First-principles data

[rVV10] HgAt2 (P42/nmc) (remark: without LO-TO splitting): highest-frequency Γ mode without LO–TO splitting = 110 1/cm
[DFT-r2SCAN] Ti₂CAs (R3m, no. 160): electronic DOS in a window of about ±0.2 eV centered on the Fermi energy = 0.628 states/eV per atom, ⟨vF⟩ = 3.750 10⁵ m/s, free-carrier plasma energy averaged over all directions = 4.561 eV, Drude ħω_p (ab-plane component) = 4.333 eV, orientation-averaged ρλ product = 9.992 10⁻¹⁶ Ω m², basal-plane resistivity scaling figure of merit (ρ0λ) = 11.24 10⁻¹⁶ Ω m²
[SG4] MgHgTe2 (P3m1), at 1 GPa: volume = 33.1 Å³/atom
[DFT-r2SCAN] GaSr₂O₄ (I4/mmm, no. 139): mass density = 5.405 g/cm3, mean nearest-neighbour (NN) spacing = 2.117 Å, lattice parameter along the a axis = 3.888 Å, cell parameter along the c axis = 12.56 Å, average distance from the Ga site to its 6 nearest neighbors = 1.967 Å